Calculated properties

r2SCAN+U run on Cs4KNiO4 (P21/c) finished: computed minimum direct band gap = 1.30 eV, computed SOC-corrected band gap = 1.27 eV
r2SCAN+rVV10 run on KTaSe2 (P63/mmc, no. 194) finished: net spin moment = 0.00 Bohr magnetons per atom